| compound | symmetry | theory | result |
|---|---|---|---|
| ZrNiGe | P21/m | r2SCAN meta-GGA | average Bader volume of Zr 14.0 Å3; average Bader volume of Ni 13.9 Å3; average Bader volume of Ge 18.6 Å3 |
| Ag3Br2Cl | P3m1 | r2SCAN+rVV10 | average Bader volume of Ag 24.5 Å3; average Bader volume of Br 34.1 Å3; average Bader volume of Cl 28.8 Å3 |
| Pd<sub>2</sub>Zn<sub>2</sub>In | P4/mbm | r2SCAN meta-GGA | average Bader volume of Pd 18.0 Å3; average Bader volume of Zn 12.0 Å3; average Bader volume of In 18.2 Å3 |
| ordered Ba<sub>1.5</sub>Ca<sub>0.5</sub>Pt | C2/m | r2SCAN+rVV10 | average Bader volume of Ba 41.1 Å3; average Bader volume of Ca 31.7 Å3; average Bader volume of Pt 45.2 Å3 |
| YNbRh<sub>2</sub>Bi<sub>2</sub> | Pmn2<sub>1</sub> | r2SCAN meta-GGA | average Bader volume of Y 15.8 Å3; average Bader volume of Nb 16.5 Å3; average Bader volume of Rh 22.4 Å3; average Bader volume of Bi 28.5 Å3 |
| CsLaCuO<sub>3</sub> | C2/m | r2SCAN+U | average Bader volume of Cs 32.1 Å3; average Bader volume of La 18.4 Å3; average Bader volume of Cu 12.3 Å3; average Bader volume of O 13.9 Å3 |
| Y<sub>2</sub>Sc<sub>2</sub>Ge<sub>2</sub>O | I4/mmm | r2SCAN meta-GGA | average Bader volume of Y 17.7 Å3; average Bader volume of Sc 11.0 Å3; average Bader volume of Ge 34.7 Å3; average Bader volume of O 12.2 Å3 |
| Cu<sub>2</sub>TiS<sub>3</sub> | P2<sub>1</sub>/m | r2SCAN+rVV10 | average Bader volume of Cu 12.2 Å3; average Bader volume of Ti 9.2 Å3; average Bader volume of S 24.5 Å3 |